Within GGA-PBE, NbSi$_4$W (C2/m) (+2.25% biaxial strain in the (100) plane, other dimensions held) is found to have a density of states within about 0.2 eV of the Fermi level of 0.274 states/eV per atom, an energy relative to the unstrained cell of 18.97 meV/atom and a mean in-plane stress, positive in tension of 9.239 GPa.